Computed values

MACE-MPA-0 (machine-learned potential) predicts that Nb5SiC6 (P31m, no. 157) (remark: doubtful: the cell and its end members may not have kept one structure) has a ΔE_mix vs. P63mc SiC and P63mc NbC of 179.2 meV atom⁻¹.